We ran DFT-r2SCAN on KEr2CuSe4 (space group Cmcm, orthorhombic) and found that its average electron effective mass is 0.60 m0.
We ran r2SCAN+rVV10 on In8GaBi6 (space group R-3) and found that its In-5s N(E_F) per eV per In atom is 0.16, its In-5p N(E_F) per eV per In atom is 0.19, its Ga-4s N(E_F) per eV per Ga atom is 0.069, its Ga-4p N(E_F) per eV per Ga atom is 0.31, its Bi-6s N(E_F) per eV per Bi atom is 0.049 and its Bi-6p N(E_F) per eV per Bi atom is 0.22.
When Sc2Au8Ga (space group Immm) is calculated with DFT-r2SCAN, the 3d-projected electron count per Sc site in the occupied bands is 1.9, the occupied Sc 3d band centre relative to E_F is -2.90 eV, the 5d-projected electron count per Au site in the occupied bands is 9.7, the occupied Au 5d band centre relative to E_F is -4.87 eV, the 4s-projected electron count per Ga site in the occupied bands is 1.4 and the occupied Ga 4s band centre relative to E_F is -7.32 eV.
When m-MgB12C2 is calculated with DFT-r2SCAN, the elastic stiffness constant C44 is 220 GPa, the elastic stiffness constant C55 is 265 GPa, the elastic stiffness constant C66 is 224 GPa, the elastic stiffness constant C15 is 4.4 GPa, the elastic stiffness constant C25 is -53.3 GPa and the elastic stiffness constant C35 is 62.5 GPa.
We ran r2SCAN+rVV10 on the 121Sb Mössbauer spectrum of Ba4AlSb4 (space group P42/nmc) and found that its antimony isomer shift referenced to InSb is 0.72 mm/s, its antimony nuclear quadrupole coupling e²Qq is -6.45 mm/s, its electric field gradient V_zz at Sb is 14.7 ×10²¹ V/m² and its EFG asymmetry parameter η at the Sb site is 0.41.
We ran r2SCAN+rVV10 on RbTlPuCl6 (space group P-31c) and found that its formation energy from the elements is -2.0 eV atom⁻¹.
We ran DFT-HSE06 on Ba2CmMoO6 (space group P-1) and found that its magnitude of the largest Cm magnetic moment within an atomic sphere is 6.33 Bohr magnetons and its maximum absolute local magnetic moment on Mo (atomic-sphere integration) is 0.50 Bohr magnetons.
We ran r2SCAN+rVV10 on Mn2CrVTe6 (space group R3, rhombohedral) (remark: metallic, and in good metals electrons carry most of the heat) and found that its ratio of bulk modulus to shear modulus is 2.15, its compressional wave velocity is 3.85 km/s, its transverse speed of sound is 2.06 km/s, its Debye velocity is 2.30 km/s, its T_Debye is 233 K and its glass limit of κ_lat is 0.51 W/m·K.
When LaMgPdSn2 (space group I-4m2, tetragonal) is calculated with DFT-r2SCAN, the ε′(633 nm) is 1.9 and the optical dielectric constant (imaginary part, 633 nm) is 18.
When RhCu5Au4 (space group P4/mmm, tetragonal) is calculated with DFT-r2SCAN, the mean Rh Bader volume is 15.6 Å3, the mean Cu Bader volume is 10.9 Å3 and the mean Au Bader volume is 17.9 Å3.
We ran DFT-r2SCAN on YAg8Ga4 (space group I4/mmm, tetragonal) and found that its intraband plasma frequency is 4.95 eV, its square root of the mean-square Fermi velocity is 7.37 ×10⁵ m/s, its figure of merit ρ_0λ is 15.7 ×10⁻¹⁶ Ω m², its smallest principal plasma frequency is 4.54 eV, its plasma frequency along the direction where it is highest is 5.67 eV and its ρλ product along the best axis is 12.8 ×10⁻¹⁶ Ω m².
When C6H7O2P (space group Pna21, orthorhombic) is calculated with r2SCAN+rVV10, the m*_DOS (electrons) is 5.3 m0, the conduction band effective density of states N_c at 300 K is 3.1e+20 cm^-3, the energy offset of the second conduction band from the first is 0.00 eV, the hole eff. mass is 4.2 m0, the hole DOS effective mass is 12 m0 and the N_v at 300 K is 1e+21 cm^-3.
We ran DFT-r2SCAN on Mg2NiIrAs2 (space group Ibam) and found that its avg. Bader charge (Mg) is 1.63 e, its avg. Bader charge (Ni) is -0.13 e, its avg. Bader charge (Ir) is -1.05 e and its avg. Bader charge (As) is -1.03 e.
We ran r2SCAN+rVV10 on LaSnSb (space group Cmcm, orthorhombic) and found that its spectral width of the indefinite-permittivity range is 0.00 eV and its interband ε_2 averaged over 800–2500 nm is 44.
When AgAmBr6 (space group C2/m) is calculated with r2SCAN+rVV10, the hole DOS effective mass is 5.3 m0, the N_v at 300 K is 3.1e+20 cm^-3 and the ΔE to next VB (same spin) is 0.00 eV.
We ran DFT-r2SCAN on Y2SnF8 (space group C2/m, monoclinic) and found that its elastic stiffness constant C44 is 51.1 GPa, its elastic stiffness constant C55 is 41.4 GPa, its elastic stiffness constant C66 is 48.5 GPa, its elastic stiffness constant C15 is -33.9 GPa, its elastic stiffness constant C25 is -8.5 GPa and its elastic stiffness constant C35 is -4.5 GPa.